DFT results

CaHg2 (space group Fd-3m)
functional: GGA-PBE
formation energy from the elements: -0.33 eV/atom
experiment: CaHg2 (phase not stated): formation enthalpy -169 kJ/mol, or -0.584 eV/atom (298 K, Knudsen effusion mass spectrometry)

tetragonal CuGaI4 (space group I-4, No. 82)
functional: r²SCAN+rVV10
net magnetic moment μ: 0.00 μB per atom

orthorhombic V2MoO6F4 (space group Cmc21, No. 36)
functional: r²SCAN+rVV10
formation energy from the elements: -2.54 eV/atom

trigonal VReCl6 (space group P31m, No. 157)
functional: r²SCAN+U
net magnetic moment μ: 0.00 μB per atom

PdPtSnO6 (space group R3)
functional: r²SCAN+rVV10
mean atomic volume: 11.8 Å³ per atom

YbBr3 (space group R-3)
functional: GGA-PBEsol
f-electron excitation energy to the unoccupied bands in the Hubbard-I approximation: 7.8 eV

tetragonal TaV2B2 (space group P4/mbm, No. 127)
functional: r²SCAN
mean atomic volume: 10.7 Å³ per atom

Sc2CI (space group P63/mmc)
functional: r²SCAN
formation energy from the elements: -0.90 eV/atom

monoclinic LiNiB (space group P21/c, No. 14)
functional: r²SCAN
formation energy from the elements: -0.35 eV/atom

tavorite-type iron(III) hydroxide sulfate (space group C2/c, No. 15)
functional: a test of r²SCAN+rVV10's magnetic order (no splitting calculated)
mean altermagnetic spin-splitting energy calculated with the HSE06 hybrid functional: 0.000 eV

BaBOF3 (space group P41212)
functional: r²SCAN
computed electronic band gap: 8.02 eV

tetragonal LaMoSiH (space group P4/nmm, No. 129)
functional: r²SCAN
mean atomic volume: 17.6 Å³ per atom

monoclinic PaOF3 (space group C2/c, No. 15)
functional: r²SCAN
formation energy from the elements: -3.96 eV/atom

Gd3HgN (space group Pm-3m)
functional: r²SCAN
compression modulus: 86 GPa

tetragonal Co2(AsO4)F (space group I41/amd, No. 141)
functional: a test of r²SCAN+rVV10's magnetic order (no splitting calculated)
mean altermagnetic spin-splitting energy calculated with the HSE06 hybrid functional: 0.000 eV

hexagonal W2Re3Be (space group P63/mmc, No. 194)
functional: r²SCAN
mean atomic volume: 14.4 Å³ per atom